{"formula": "ordered MgBr0.5I1.5", "sg": "Pm, No. 6", "xc": "r2SCAN+D3(BJ)", "formation energy [eV/atom]": -1.57}
{"formula": "ordered Cd0.6Hg0.4S", "sg": "Imm2, No. 44", "xc": "DFT (PBEsol)", "remark": "doubtful: the gap is so narrow that the bands may be inverted", "hole conductivity effective mass (directional harmonic mean) [mₑ]": 0.108}
{"formula": "TaMoFe4", "sg": "F-43m, No. 216", "case": "Mn_Mo, 1 out of 4", "xc": "mBEEF", "density of states N(E) averaged over approximately EF ± 0.4 eV [states/eV per atom]": 0.831, "electron spin polarization in an energy window around EF [%]": 6.49, "total spin moment per cell [μ_B]": 40.5, "largest local spin magnetic moment μ_spin [μ_B]": 3.753}
{"formula": "NaSe", "sg": "P63/mmc", "case": "(11-20) surface, 4.7 Å film", "xc": "hybrid DFT (HSE06)", "calculated minimum vertical band gap [eV]": 2.189}
{"formula": "NiAgCu5", "sg": "I4mm", "case": "(100) surface, 3.9 Å film", "xc": "DFT (r2SCAN)", "remark": "doubtful", "work function [eV]": 4.33}
{"formula": "ordered InP0.5As0.5", "sg": "P4/mmm, No. 123", "case": "(110) face, 13.9 Å thick", "xc": "WC", "remark": "doubtful: it includes the strain energy of another functional's geometry", "surface formation energy [J/m2]": 0.46}
{"formula": "WFe2Ni", "sg": "P4/mmm, No. 123", "case": "Mn_Fe, 1 out of 16", "xc": "r2SCAN+rVV10", "density of states N(E) averaged over approximately EF ± 0.4 eV [states/eV per atom]": 0.615, "electron spin polarization in an energy window around EF [%]": -15.13, "total spin moment per cell [μ_B]": 16.93, "largest local spin magnetic moment μ_spin [μ_B]": 2.083}
{"formula": "In3Bi3Te5Se", "sg": "Cm, No. 8", "xc": "DFT (r2SCAN)", "remark": "doubtful", "average electronic part of the relative permittivity": 22.47, "static refractive index n(0) averaged over directions": 4.741}
{"formula": "Ba4AgP", "sg": "P2/m", "xc": "AM05", "density of states N(E) averaged over approximately EF ± 0.4 eV [states/eV per atom]": 1.094}
{"formula": "vacancy-ordered double perovskite Cs2TeBr6", "sg": "Fm-3m", "case": "neutral Cs vacancy, 36-atom cell", "xc": "DFT (r2SCAN)", "remark": "doubtful: the cell's symmetry or starting geometry may have kept it from a lower structure", "largest local spin magnetic moment μ_spin [μ_B]": 0.035}
{"formula": "MgTbNi", "sg": "Cmcm, No. 63", "case": "(001) face, 3.9 Å thick", "xc": "DFT (PBEsol)", "surface formation energy [J/m2]": 1.20}
{"formula": "Y5AuSe4", "sg": "I4/m, No. 87", "case": "(100) face, 13.6 Å thick", "xc": "DFT (r2SCAN)", "density of states N(E) averaged over approximately EF ± 0.2 eV [states/eV per atom]": 0.501}
{"formula": "Cd2STe", "sg": "Pmn21", "xc": "r2SCAN+D3(BJ)", "formation energy [eV/atom]": -0.66}
{"formula": "IrRh2Al8", "sg": "P1, No. 1", "xc": "DFT (r2SCAN)", "lattice constant a [angstrom]": 4.200, "unit-cell parameter b [angstrom]": 5.019, "lattice constant c [angstrom]": 8.669}
{"formula": "In2Al3P3As2", "sg": "Imm2", "case": "Zn substituting for Al (site 2 of 3), 1 in 15", "xc": "DFT (LDA)", "remark": "doubtful: it includes the strain energy of another functional's geometry", "substitution energy E_sub [eV]": 1.36}
{"formula": "nickel sulfate", "sg": "Cmcm, No. 63", "case": "Ni_S^0, periodic cell with 36 atoms", "xc": "r2SCAN+rVV10", "remark": "not the ground state", "calculated largest gap near EF [eV]": 0.629, "calculated electronic gap between occupied and empty levels [eV]": 0.629}